At the GGA-PBEsol level, Va_B⁰ (9-fold site) in tantalum ruthenium boride TaRuB in No. 51 (periodic cell with 36 atoms) shows a density of states within about 0.4 eV of the Fermi level of 0.438 states/eV per atom.
At the HSE12 level, Sn_Cr in Cr2O7Si2 in No. 12 (1 of 6 replaced) (remark: not the ground state) shows a calculated widest gap near the Fermi level of 1.925 eV, a calculated gap between filled and empty levels of 1.606 eV, a net spin moment of the cell of 14 μB and a largest spin moment on one atom of 2.889 μB.
According to GGA-PBEsol, the La-Y-Au compound LaY3Au2 in No. 123 has an elastic constant C33 of 66.21 GPa, an elastic constant C44 of 34.47 GPa, a Poisson's ratio (Hill average) of 0.281, a longitudinal speed of sound in a polycrystal of 3.277 km/s, a transverse speed of sound in a polycrystal of 1.810 km/s and an elastic Debye temperature of 202.9 K.
According to N12, Sc5Pt4Ga in P4/mmm has a density of states within about 0.4 eV of the Fermi level of 0.653 states/eV per atom.
At the vdW-DF3-opt2 level, a neutral Sb-on-Te antisite (site 2 of 3) in SbGaTe3 in P-1 (30-atom cell, from the pure elements) (remark: doubtful: it includes the strain energy of another functional's geometry) shows a defect formation energy of 0.75 eV.
At the r²SCAN level, the (100) face of strontium magnesium platinum silicide SrMg2PtSi in No. 107 (4.4 Å slab) shows a work function of 2.43 eV.
According to r²SCAN, the Rh-Pd-Ni-Al compound RhPdNiAl in No. 216 has a net moment of 0.26 μB/atom.
At the LDA level, the (11-20) surface of GaAl3As3Sb in P3m1 (6.1 Å film) shows a calculated smallest direct gap of 0.710 eV.
According to SevenNet-l3i5 (machine-learned potential), ordered Rb0.2K0.8F in No. 12 (remark: without LO-TO splitting) has a top optical phonon of 243 cm-1.
At the EAM (force field) level, the Pt-Ag compound PtAg3 in No. 12 shows a shear modulus (Hill average) of 43.70 GPa, a Young's modulus (Hill average) of 118.7 GPa, a Poisson's ratio (Hill average) of 0.358, a longitudinal speed of sound in a polycrystal of 3.820 km/s, a transverse speed of sound in a polycrystal of 1.797 km/s and an elastic Debye temperature of 239.4 K.
According to r²SCAN, C2Mo3N2Zr in No. 12 has a lattice constant a of 12.48 Å, a lattice constant b of 2.987 Å, a lattice constant c of 5.123 Å, a density of 8.222 g/cm³, a mean distance to the nearest neighbour of 2.190 Å and a β of the conventional cell of 114.2 °.
According to GGA-PBEsol, substitutional K on the Rb site in RbICl in P-1 (1 out of 10) has a lattice constant a of 4.561 Å, a lattice constant b of 4.586 Å, a lattice constant c of 11.57 Å, a mean distance from the doped site to its 5 nearest neighbours of 3.158 Å and a change in volume per atom of -0.828 %.
According to HSE, the (001) face of Hf-Ti-In compound HfTi5In6 in No. 71 (19.0 Å slab) (remark: doubtful: it includes the strain energy of another functional's geometry) has a surface energy of 1.47 J/m2.
According to rev-vdW-DF2, the (11-20) surface of Hf2CSb in P63/mmc (5.1 Å film) has a density of states within about 0.2 eV of the Fermi level of 0.582 states/eV per atom.
At the r²SCAN level, Mn_Al (13-fold site) in iron aluminum silicide Fe3Al2Si3 in No. 2 (1 of 8 replaced) (remark: doubtful) shows a net spin moment of the cell of 4.002 μB and a largest spin moment on one atom of 3.366 μB.
According to r²SCAN, the (110) face of ordered Hf1.5Ti0.5Pd in No. 99 (9.1 Å slab) has a density of states within about 0.2 eV of the Fermi level of 0.838 states/eV per atom.